Task: estimate the r²SCAN+rVV10 result for R-3m PtTe(0001) on P63/mmc BN(0001).
Answer: minimum atom–atom distance between film and substrate 3.59 Å and interface dipole Δ 0.268 eV

Q: What does r²SCAN+rVV10 with HSE06 band edges give for Lu(0001) (P63/mmc) on top of 4H SiC(0001)B, coincidence cell 2 (remark: this method failed a lab check: a barrier's change between two metals on one substrate)?
A: The ΦBn is 1.42 eV and the ΦBp is 1.72 eV.